Task: estimate the LDA result for YInBr6 (space group C2).
Answer: InBr3–YBr3 mixing energy (C2/m endmembers as reference) 14.54 meV/atom, modulus of rigidity (Hill average) 7.60 GPa, E_VRH 19.48 GPa, maximum phonon frequency at Γ (simulation cell) 219.5 1/cm and Poisson's ratio from the Hill-averaged bulk and shear moduli 0.282